Simulation summary

| Crystal | Space group | Theory | Volume [Å³/atom] |
|---|---|---|---|
| La5MgIn6 | Immm | r2SCAN meta-GGA | 29.5 |
| Mg4In2Ga3 | C2/m | r2SCAN meta-GGA | 20.5 |
| Ba2Pd4Al3 | Cmce | r2SCAN meta-GGA | 20.9 |
| Sr2AuF6 | Cmce | r2SCAN meta-GGA | 16.0 |
| AlCr3O6 | P-3m1 | r2SCAN+U | 10.3 |
| Cs4V2Se7 | C2/m | r2SCAN+rVV10 | 36.6 |
| CsNdS2 | P63/mmc | r2SCAN+rVV10 | 30.8 |
| NaAgBr4 | P21/c | r2SCAN+rVV10 | 28.1 |